Computed values

Ga2AgAu2Sc (11-20) surface [P-3m1], thickness t = 6.7 Å | PBEsol | E_vac − EF: 4.6 eV
Ni2Pt2CoMn (110) surface [P2/m], thickness t = 13.7 Å | LDA | E_vac − EF: 4.9 eV
AuTi, slab cut parallel to the (100) plane, approximately 14 Å thick, with Ag on the outermost Au sites | vdW-DF | E_vac − EF: 4.0 eV
In2CuNi2 (11-20) surface [P3m1], thickness t = 6.3 Å | HSE06 | E_vac − EF: 4.4 eV
In6Y, slab cut parallel to the (100) plane, approximately 10 Å thick, with Sn on the outermost In sites | PBEsol | E_vac − EF: 4.3 eV
NiCu2Al2, (0001) film, about 10 Å thick (on the ordered crystal's own axes), with Mn for the outermost Al | HSE06 (remark: doubtful: the run may have ended in a false, metastable or unconverged electronic or spin state) | E_vac − EF: 4.1 eV
Au3In5Sn, (010) film, about 14 Å thick ({110} on the underlying cubic axes), with Ag for the outermost In | PBEsol | E_vac − EF: 4.5 eV
BaAgF6 [C2/m], (010) surface, 3.8 Å film | r²SCAN | E_vac − EF: 7.7 eV
Co4Rh3 (11-20) surface [R3m], thickness t = 6.5 Å | vdW-DF-C09 | E_vac − EF: 4.3 eV
Al2GaCa, slab cut parallel to the (001) plane, ca. 11 Å thick, in the ordered crystal's own setting | LDA | E_vac − EF: 3.7 eV
TiZrN (001) surface [C2/m], thickness t = 19.7 Å | HSE12s | E_vac − EF: 3.8 eV
Nb10Ti (001) surface [C2/m], thickness t = 18.5 Å | HISS | E_vac − EF: 3.6 eV
Sc3IrGa2Al3, (10-10) film, about 12 Å thick (on the ordered crystal's own axes), with Sn for the outermost Ga | HSE06 | E_vac − EF: 3.8 eV
WV (101) surface [P4/nmm], thickness t = 8.2 Å | PBEsol | E_vac − EF: 4.3 eV
Ga2ZnAu2La (11-20) surface [P-3m1], thickness t = 4.4 Å | HSEsol | E_vac − EF: 4.3 eV
RuCrNb2N2 (110) surface [P4mm], thickness t = 6.4 Å | r²SCAN | E_vac − EF: 3.7 eV